First-principles data

At the transition-state theory with Eckart tunneling on ωB97M-V//ωB97X-D3(BJ) level, the gas-phase reaction MoO2F2 + HCl → MoO2ClF + HF (remark: this method missed its lab check on rates) shows a log10 of the reaction probability per collision (100 °C, high-pressure limit) of -9.8, a log10 of the reaction probability per collision (200 °C, high-pressure limit) of -8.6, a log10 of the reaction probability per collision (300 °C, high-pressure limit) of -7.8 and a log10 of the reaction probability per collision (400 °C, high-pressure limit) of -7.2.
At the r2SCAN+rVV10 level, the reaction SiH2(NEt2)2 → SiH2(NEt2)* + NEt2* (SiH2(NEt2)2 = bis(diethylamino)silane) on bare W(110) slab (1.13 nm² cell) (remark: this method missed its lab check on barriers; crowded by its periodic images) shows an activation barrier (from the adsorbed state) of 0.41 eV and a transition-state energy (relative to the separated reactants) of -3.66 eV.